gaseous Sc(Me-amd)Cp2, Me-amd: N,N'-dimethylacetamidinate by PBE0-D3(BJ) -> Sc-N bond length (central atom to ligand) 2.175 Å, distance from the Sc centre to the nearest C ligand atom 2.480 Å, longest Sc–C coordination bond length at the Sc centre 2.501 Å, IAO partial charge of the central Sc atom 1.29 e, Bader charge of the central Sc atom 1.90 e
the second transition state in the aqueous cleavage of the Sc-N bond of Sc(OH)2(H2O)-NHSc(OH)2(H2O) (a cluster model of ScN) by H3PO4, 3 further explicit waters, etchant at 1 mol/L, a path on which the metal first binds the new group; at this point: Sc-O forms by B3LYP-D4/C-PCM -> r(Sc–N_leaving) 2.202 Å, absolute value of the imaginary frequency 106 1/cm, interatomic distance r(Sc-O) for the developing bond 3.024 Å, ∠(forming bond, bond to LG) 94 deg
the gas-phase ligand exchange ScCl3 + Al(N(CH3)2)3 → Sc(N(CH3)2)Cl2 + Al(N(CH3)2)2Cl by ωB97X-D3(BJ) -> r(Sc–N) for the bond formed in the first product 1.93 Å, Mayer bond order of the first product's new scandium–nitrogen bond 1.08, charge on Sc in the first product from Hirshfeld population analysis 0.68 e, d(Al–Cl) of the new bond in the second product 2.10 Å, second-product Mayer bond order for the newly created Al–Cl bond 1.13, q(Al) (Hirshfeld, second product) 0.57 e
gas-phase ligand exchange Sc(N(CH3)2)3 + AlH3 → ScH(N(CH3)2)2 + AlH2(N(CH3)2) by ωB97X-D3(BJ) -> internuclear separation of the reacting Sc–N bond in the first reactant 2.00 Å, Mayer bond order of the first reactant's reacting scandium–nitrogen bond 0.88, Hirshfeld charge of Sc in the first reactant 0.68 e, separation between the Al and H atoms of the second reactant's reacting bond 1.59 Å, Al–H Mayer bond order in the second reactant (reacting bond) 0.95, q$_{Hirshfeld}$(Al) in reactant 2 0.49 e